Ba2Nb4O7 (I4/mmm, No. 139) was studied in r²SCAN+rVV10, where its formation enthalpy equals -2.75 eV atom⁻¹.

Within r²SCAN+rVV10, Pa3SnB (Pm-3m) is found to have a formation enthalpy of -0.18 eV atom⁻¹.

Within r²SCAN, ZnBe2O3 (Cmc2_1, No. 36) is found to have a formation enthalpy of -2.51 eV atom⁻¹.

Within r²SCAN, AcRu2C2 (Fddd) is found to have a formation enthalpy of -0.08 eV atom⁻¹.

Within PBE, Th2Pt2In (P4/mbm, No. 127) is found to have a formation enthalpy of -1.10 eV atom⁻¹.

Rh2PbGe (Pmmn, No. 59) was studied in r²SCAN, where its formation enthalpy equals -0.40 eV atom⁻¹.

PrCuSi (P6_3/mmc, No. 194) was studied in r²SCAN, where its formation enthalpy equals -0.66 eV atom⁻¹.

Within r²SCAN+rVV10, A15 Ti3Hg (Pm-3n, No. 223) is found to have a formation enthalpy of -0.16 eV atom⁻¹.